Calculated properties

## Cu3O2(PO4) (Cmc21)
r2SCAN meta-GGA results
calculated VBM–CBM gap: 0.89 eV

## TbAl3Cl12 (P3112)
r2SCAN+rVV10 shifted to the HSE06 gap results
static refractive index n(0): 1.63
electronic dielectric constant: 2.66
index of refraction at 589 nm: 1.65
long-wavelength birefringence: 0.008
birefringence Δn at 589 nm: 0.009
Abbe coefficient: 47

## Li6MnSe4 (P63mc)
r2SCAN meta-GGA results
hull distance: 59 meV atom⁻¹
cohesive energy: 3.35 eV atom⁻¹
crystal density: 3.25 g/cc

## AuSnP2 (C2/m)
r2SCAN meta-GGA results
EFG tensor eigenvalue Vzz for Sn: 10.6 ×10²¹ V/m²
EFG asymmetry parameter η at the Sn site: 0.51
EFG tensor eigenvalue Vzz for P: -5.03 ×10²¹ V/m²
EFG asymmetry parameter η at the P site: 0.87